Simulation summary

We ran r2SCAN on a Si vacancy near the interface of HfO2 on Si(001) (3.1 Å into the Si from interface 1, the upper (001) face of Si against HfO2, at a site bonded to 4 Si) (remark: one site in one model; includes a wider rearrangement of the stack; the carrier is trapped on other atoms nearby; the same calculation in HSE06 missed its lab check) and found that its E(+1/0) − E_V, with E_V of Si is 0.53 eV.

We ran PBEsol ΔSCF on r2SCAN+rVV10 geometries on an Al atom (in CH3Al; bonded to C, and to 4 Mo of the surface) of the adsorbed product of the step AlMe2* → AlMe* + Me* (earlier: AlMe3 monomer dissociates at its bond to Me) on bare Mo(110) (coverage 0.89 per nm²) (remark: not checked against measurements; the product may have lower forms) and found that its core-level Al 2p3/2 binding-energy shift (relative to Al bonded to 3 C in gaseous AlMe3, after adding the adsorbate-free surface's work function) is -2.51 eV.

We ran PBEsol (partly with r2SCAN force constants) + T-matrix and Boltzmann transport on the point defect C_Ga in zinc-blende GaAs (net charge +1 per defect, number density 1 x 10^20/cm^3, scattering by free charge carriers excluded) (remark: the same calculation in r2SCAN missed its lab check on dopants that give free carriers) and found that its average phonon-defect scattering rate at 0.5 THz due to the mass difference only is 0.0090 ns⁻¹, its average phonon-defect scattering rate at 1 THz due to the mass difference only is 0.16 ns⁻¹, its average phonon-defect scattering rate at 1.5 THz due to the mass difference only is 1.2 ns⁻¹, its average phonon-defect scattering rate at 2 THz due to the mass difference only is 6.3 ns⁻¹, its average phonon-defect scattering rate at 3 THz due to the mass difference only is 37 ns⁻¹ and its average phonon-defect scattering rate at 4 THz due to the mass difference only is 8.1 ns⁻¹.

When Al8Mo3 (space group C2/m, no. 12) (after r2SCAN structural relaxation, unit cell with b < a < c) is calculated with PBEsol (remark: its Fermi surface is small, so slight doping could change this greatly; it has a gap, or nearly one, in some functional, so may be no metal), the resistivity-mean free path product ρλ in the constant-λ approximation (from the orientationally averaged conductivity) is 417 ×10⁻¹⁶ Ω m².

We ran PBEsol on RP-phase Sr2TiO4 co-doped with 2 La at the Sr site and 2 Sc at the Ti site per 4 f.u. (lowest arrangement found, stress-free, space group Pc, the ideal Ruddlesden-Popper cell's axes a ≤ b) (remark: the same calculation in PBEsol on the r2SCAN+rVV10 structure missed its lab check) and found that its high-frequency dielectric constant along a is 4.73, its ε_∞ along b is 4.73 and its optical permittivity ε_∞ along c is 4.63.

We ran CCSD(T)//ωB97X-D3(BJ) on the formation of CH2OH⁻ and neutral CH2OH by electron attachment to gas-phase HOCH2CH2OH (parent molecule: ethylene glycol) (remark: not checked against measurements) and found that its thermochemical onset at 0 K is 3.80 eV.

We ran r2SCAN+rVV10 on CH4 adsorbed at the a-HfO2 surface with an F density of 6.7 per nm² (undissociated, 0.84 molecules/nm²) (remark: not checked against measurements; one small patch, and a learned potential made the glass; the surface is metastable, as it has a lower form) and found that its E_ads (negative for stable adsorption) is -0.31 eV.

When the aqueous SiH2F-GeH3 + F⁻ reaction (Si–Ge cleavage, SiGe cluster model) (extra explicit waters: 3, etchant: 1 M, mechanism: associative) is calculated with r2SCAN-D4/SMD//B3LYP-D4 (remark: this method missed its lab check; ωB97M-V's barriers for Ge and SiGe are far above those from measured etch rates), the Gibbs free energy of activation ΔG‡ at 25 °C for the greatest climb from the reactants or any previously reached minimum is 45.7 kJ mol⁻¹ and the lg(k/s⁻¹) per bond from Eyring theory at 25 °C and c(etchant) = 1 mol/L is 4.8.

When the reaction Si2Cl6(g) → Si2Cl5* + Cl* (dissociative adsorption) at two bonded surface atoms (bare Si and bare Si) on otherwise hydrogen-covered (110) surface of silicon (in-plane supercell area of 1.25 nm²) is calculated with r2SCAN+rVV10 (remark: not checked against measurements), the E_ads before reaction (negative = bound) is -0.43 eV and the reaction energy relative to the separated reactants is -2.26 eV.

We ran LAK on r2SCAN geometries on an In atom (with a share of the trapped electrons; neighbours O at 2.16, 2.23, 2.34 and 2.62 Å; nearest metal Zn at 2.73 Å; 3.13 Å from the defect) at interstitial H (charge -1; as a hydroxyl; nearest metals Zn at 2.4 Å, Ga at 2.6 Å, Ga at 2.7 Å, Zn at 3.0 Å and Ga at 3.0 Å) in non-crystalline In–Ga–Zn oxide with [In]:[Ga]:[Zn] = 1:1:2 (remark: such values missed their lab check, which had only other elements; a learned potential made the glass; metals trap two of the electrons, and in HSE06 such forms are almost never as stable as charge +1) and found that its quadrupole coupling constant C_Q of ¹¹⁵In is -414 MHz and its quadrupolar asymmetry is 0.28.

We ran r2SCAN + Boltzmann transport with a constant mean free path on ZrTi2Ga4 (space group I4/mmm) (r2SCAN structure) (remark: this method missed its lab check; so anisotropic that a polycrystal's value can lie far from the mean) and found that its initial slope dρ_H/dB of the ordinary Hall resistivity for B ∥ a at 295 K (negative if electron-like) is 3.07 ×10⁻¹⁰ m³/C, its ordinary weak-field Hall coefficient at 295 K with the field along the c axis (negative for electron-like carriers) is 1.42 ×10⁻¹⁰ m³/C and its ordinary R_H at 295 K (low-field limit, directional average, negative if electron-like) is 2.52 ×10⁻¹⁰ m³/C.

When gaseous Ir(NH3)⁺ (triplet, cation of: ammineiridium) is calculated with r2SCAN-D4//ωB97X-D3(BJ) (remark: the singlet is spin-contaminated, so the true gap is probably about twice this), the singlet energy relative to the triplet (without ZPE) is 0.23 eV.

When O2 on Si0.5Ge0.5(100) with Si–OH and Ge–H on every dimer, arranged on alternate sides of the row (coverage 0.82 per nm², reacted: 2 of its O on 1 Si, inserted into a surface bond, and in the surface 1 Si-Si bond opened) is calculated with HSE06-D3//r2SCAN+rVV10 (remark: not checked against measurements; one random arrangement of the alloy; other products may be lower), the reaction energy for chemisorption from the gas, with reaction at the surface (negative = exothermic) is -2.19 eV.

We ran LAK on r2SCAN geometries on an O atom (bonded to 3 In and 1 Zn; 3.69 Å from the defect) at interstitial H (charge +1; as a hydroxyl; nearest metals Zn at 2.2 Å, In at 2.6 Å, In at 2.7 Å, In at 2.8 Å and In at 2.9 Å) in amorphous In-Ga-Zn oxide (In:Ga:Zn = 10:1:1) (remark: such values missed their lab check; a learned potential made the glass; the sign means little, as η is near 1) and found that its ¹⁷O QCC (C_Q) is 2.85 MHz.

We ran LAK on r2SCAN geometries on a Zn atom (bonded to 4 O; 2.32 Å from the defect) at interstitial H (charge +1; as a hydroxyl; nearest metals Zn at 2.3 Å, In at 2.5 Å, Zn at 2.6 Å, In at 2.6 Å and In at 2.8 Å) in amorphous In-Ga-Zn oxide (In:Ga:Zn = 2:2:1) (remark: such values missed their lab check; a learned potential made the glass) and found that its ⁶⁷Zn quadrupole coupling constant (C_Q) is 17.0 MHz.

When the step NH3* + F* → NH2* + HF* on NbSi2(10-12) with Si termination is calculated with harmonic transition-state theory on r2SCAN+rVV10//rev-vdW-DF2 (remark: the same calculation in rev-vdW-DF2 missed its lab check on barriers), the log₁₀(k_1/s⁻¹), forward step, per site with θ = 1 for each adsorbed reactant, T = 200 °C is 0.3, the log₁₀(k_1/s⁻¹), forward step, per site with θ = 1 for each adsorbed reactant, T = 300 °C is 2.4, the log₁₀(k_1/s⁻¹), forward step, per site with θ = 1 for each adsorbed reactant, T = 400 °C is 4.0 and the 300 °C reverse rate constant per site at unit coverages, log10(k/s⁻¹) is 7.3.

When the Cu vacancy on Al/Cu-terminated D513 Cu2Al3(11-20) (unreconstructed surface) is calculated with RPBE + transition-state theory with r2SCAN vibrations (remark: the same calculation in r2SCAN missed its lab check on pure metals' adatoms; this ideal face wouldn't be stable in equilibrium), the log10 of the defect diffusivity along [001] in cm²/s at 300 °C is -10.1, the log10(δD_s / cm³ s⁻¹) at 100 °C along [001], stoichiometric crystal is -27.5, the log10(δD_s / cm³ s⁻¹) at 300 °C along [001], stoichiometric crystal is -21.1 and the log10(δD_s / cm³ s⁻¹) at 400 °C along [001], stoichiometric crystal is -19.4.

When the point defect Gd_Si in 4H-SiC (2a site, CN = 4 (C), d_avg = 1.88 Å) is calculated with r2SCAN with HSE06 band edges (remark: such peaks were too low in GaN; this method missed its lab check on levels), the luminescence band maximum for radiative capture of an electron by the defect with charge 0 is 1.74 eV.

When the point defect C_i in monoclinic Ga2O3 (in the q = +4 charge state) is calculated with r2SCAN, the ⟨q_Bader⟩ over 3 O atoms at 1.3 Å from the defect centre is -1.27 e, the Bader atomic charge at a single O site (distance to defect centre: 2.5 Å) is -1.30 e, the q_Bader(Ga) for one atom 2.6 Å from the defect center (lower of 2 distinct values at this distance) is 1.90 e, the Ga QTAIM charge (single atom, 2.6 Å from the defect centre, higher-valued of 2 site types there) is 1.96 e, the ⟨q_Bader⟩ over 2 Ga atoms at 2.7 Å from the defect centre is 1.92 e and the Bader atomic charge at a single O site (distance to defect centre: 2.9 Å) is -1.27 e.

When PdBe5 (space group F-43m, no. 216) (after r2SCAN structural relaxation) is calculated with HSE06 + Boltzmann transport with a constant mean free path (remark: not checked against measurements), the transverse orbital magnetoresistance Δρ/ρ at Bλ = 100 T nm (averaged over three axes) is 0.92 %, the transverse orbital magnetoresistance Δρ/ρ at Bλ = 1000 T nm (averaged over three axes) is 67 %, the orbital Δρ/ρ (B ∥ I, three-axis average, Bℓ = 100 T nm) is 0.18 % and the orbital Δρ/ρ (B ∥ I, three-axis average, Bℓ = 1000 T nm) is 3.8 %.

When the gas-phase reaction [AlMe2(OtBu)]2 → 2 AlMe2(OtBu) is calculated with r2SCAN-D4//PBE0-D3(BJ) (remark: not checked against measurements), the Δ_dissH(298 K) is 262.3 kJ mol⁻¹.

When SiH3(NiPr2) on clean TiN(100) (undissociated, 0.86 molecules/nm²) is calculated with vdW-DF2 (remark: the same calculation in r2SCAN+rVV10 missed its lab check), the E_ads (negative for stable adsorption) is -0.69 eV.

When the gas-phase dissociation WF6(NHMe2) → WF5(NHMe2) + F is calculated with ωB97M-V//ωB97X-D3(BJ) (remark: not checked against measurements), the BDE at 0 K is 3.80 eV.

When CHNH* on Al-terminated Al3Ti(110) is calculated with RPBE//rev-vdW-DF2 (remark: the same calculation in rev-vdW-DF2 missed its lab check), the formation energy relative to CH4(g), NH3(g) and H2(g) is 2.07 eV.

When gaseous Co(SiCl3)(CO)4 (name: tetracarbonyl(trichlorosilyl)cobalt) is calculated with PBE0-D3(BJ)//ωB97X-D3(BJ) (remark: not checked against measurements; the double hybrid and the other functionals disagree), the first vertical ionization energy is 8.96 eV, the first adiabatic ionization energy is 8.17 eV, the electron affinity at the fixed neutral geometry is 0.81 eV, the EA_ad is 1.64 eV and the anion vertical electron detachment energy (VEDE) is 2.74 eV.

We ran RPBE//rev-vdW-DF2 on MoO2(NH)* decomposition to MoO(NH)* + O* over Mo/N-terminated β-Mo2N(001) (remark: this method puts whole depositions too far uphill) and found that its ΔE_rxn (species adsorbed separately) is 0.31 eV.

When the intermediate in the aqueous cleavage of the Si-O bond of Si(OH)3-OPO(OH)2 (a cluster model of phosphosilicate glass) by F⁻ (3 further explicit waters, etchant at 1 mol/L, associative path; at this point: adduct) is calculated with B3LYP-D4/C-PCM, the d(Si–O) for the bond to the leaving group is 1.803 angstrom, the silicon–fluorine distance in the new bond is 1.723 angstrom and the new bond–leaving group bond angle is 176 degrees.

In the lab, LiHg (Pm-3m) shows a = 3.3 Å (cP2). When B2 LiHg is calculated with PBEsol, the unit cell dimension a is 3.258 angstrom.

When gaseous tBu⁻ (singlet, anion of: tert-butyl radical) is calculated with ωB97X-D3(BJ) (remark: the ion is at best metastable), the shortest C–H bond length is 1.108 angstrom, the greatest internuclear distance among the carbon–hydrogen bonds is 1.140 angstrom and the internuclear distance of the C–C bond is 1.514 angstrom.

When an inhibitor layer of benzaldehyde (bound by benzaldehyde + H* → C7H7O*) on amorphous SiO2 film surface with an areal OH density of 4.1/nm² (A = 1.45 nm² per cell) is calculated with HSE06-D3(BJ)//r2SCAN+rVV10 (remark: r2SCAN+rVV10 missed its lab check on layers' densities and losses; one patch of a glass that a learned potential made; the slab has a lower form; this layer may not form), the stepwise reaction energy per added molecule for a coverage increase from 0 to 0.7 molecules/nm² is -1.09 eV, the stepwise reaction energy per added molecule for a coverage increase from 0.7 to 1.4 molecules/nm² is -0.59 eV, the stepwise reaction energy per added molecule for a coverage increase from 1.4 to 2.1 molecules/nm² is -0.55 eV, the stepwise reaction energy per added molecule for a coverage increase from 2.1 to 2.8 molecules/nm² is -0.60 eV, the stepwise reaction energy per added molecule for a coverage increase from 2.8 to 3.4 molecules/nm² is -0.57 eV and the stepwise reaction energy per added molecule for a coverage increase from 3.4 to 4.1 molecules/nm² is 0.47 eV.

When the point defect Fe_i in beta-Si3N4 (net magnetization 2 μB (q = 0), 3 μB (q = -1), metastable geometry for q = 0) is calculated with DD-r2SCAN (remark: a lower electronic state was found; other motions may carry the capture; such barriers missed their lab check, and real ones can be far lower), the E_b (Marcus), electron capture, q = 0 is 1.78 eV.

When the gas-phase dissociation GeCl(NMe2)⁺ → GeCl⁺ + NMe2 is calculated with ωB97M-V//ωB97X-D3(BJ) (remark: not checked against measurements), the dissociation energy (T = 0 K) is 2.26 eV.